DFT results

DFT-r2SCAN gives vacancy-mediated migration of nickel in NbN (space group #187) (substitutional on the Nb site, paired with V_Nb) a Bader atomic charge of nickel in the transition-state configuration of 0.60 e, a m_Ni at the TS of 0.9 μ_B, a relaxation volume at the saddle point of -4.3 Å³, a nearest nickel-nitrogen distance at the transition state of 2.16 Å and a nearest nickel-niobium distance at the transition state of 2.65 Å.
DFT-r2SCAN gives interstitial Ni in amorphous GeO2 (charge state -1, averaged over the lowest-energy site in each cell) (remark: a learned potential made the glass; charge or spin leaves the guest in some cells) a QTAIM charge of Ni of 0.95 e and a N↑ − N↓ of 1 μ_B.
r²SCAN on r²SCAN+rVV10 geometries gives a surface Ni atom (bonded to 4 Si, and to F of the adsorbate; 0.1 Å above the adsorbate-free surface's top heavy atom) beside intact adsorbed SF4 on bare NiSi (010) substrate (Pnma axes, b < a, c) (adsorbate coverage of 0.89 per nm²) (remark: the thin slab distorts; the surface is metastable, as it has a lower form; at best metastable, as a reacted form is lower) a Bader effective charge of nickel in the ground state of -0.30 e and a Bader charge on Ni in the core-hole state, including the charge of the hole of 0.07 e.
r²SCAN on r²SCAN+rVV10 geometries predicts that a Ni atom (in C5H5Ni; bonded to 5 C, and to N of the surface) of reacted NiCp2 (split into C5H5Ni (on N) and C5H5 (on Ti)) on bare TiN(100) (coverage 0.86 per nm²) (remark: other products may be lower) has a Bader effective charge of nickel in the ground state of 0.20 e, a Bader charge on Ni in the core-hole state, including the charge of the hole of 0.41 e and a change in adsorbate Bader electron population from the ground state to the core-hole state (overestimates electron transfer) of 0.83.
DFT-r2SCAN gives Ni migration by the interstitial mechanism in ZrSi2 (space group Cmcm) (axes c < a < b) a Bader atomic charge of nickel in the transition-state configuration of -0.79 e, a m_Ni at the TS of 0 μ_B, a relaxation volume at the saddle point of 11.7 Å³, a nearest nickel-silicon distance at the transition state of 2.18 Å and a nearest nickel-zirconium distance at the transition state of 2.76 Å.
DFT-r2SCAN predicts that substitutional nickel on the platinum site in Al2Pt (space group #225) has a q_Bader(Ni) of -3.60 e, a μ(Ni) of 0 μ_B, a trace of the relaxation volume tensor of -6.5 Å³ and a minimum Ni-Al distance of 2.46 Å.
DFT-r2SCAN predicts that vacancy-mediated migration of nickel in MoC (space group #187) (substitutional on the Mo site, paired with V_Mo) has a Bader atomic charge of nickel in the transition-state configuration of 0.51 e, a m_Ni at the TS of 0 μ_B, a relaxation volume at the saddle point of -1.9 Å³, a nearest nickel-carbon distance at the transition state of 2.15 Å and a nearest nickel-molybdenum distance at the transition state of 2.73 Å.
DFT-r2SCAN predicts that Ni migration by the vacancy mechanism in ScAl (space group Pm-3m) (on Al's site, paired with a vacancy of Al) has a Bader atomic charge of nickel in the transition-state configuration of -2.47 e, a m_Ni at the TS of 0.01 μ_B, a relaxation volume at the saddle point of 5.2 Å³, a nearest nickel-aluminum distance at the transition state of 2.34 Å and a nearest nickel-scandium distance at the transition state of 2.77 Å.
DFT-r2SCAN predicts that interstitial Ni in amorphous La2Hf2O7 (net charge 0, mean of the cells) (remark: a learned potential made the glass) has a Bader net charge qB of Ni at the top of the migration barrier of 0.29 e, a transition-state total magnetic moment for migration of 0.0 μ_B, a distance between Ni and the closest neighboring atom in the activated state of migration of 1.96 Å and an E_strain of the glass (transition state of migration) of 0.86 eV.
DFT-r2SCAN gives an interstitial Ni atom in low-density a-SiO2 (net charge +1, mean of the cells) (remark: the glass is a bond-switching model) a Bader net charge qB of Ni at the initial site of the migration path of 0.77 e, an initial-state total magnetic moment for migration of 1 μ_B, a distance from Ni to its nearest atom at the start of migration of 2.02 Å and an E_strain of the glass (initial state of migration) of 0.59 eV.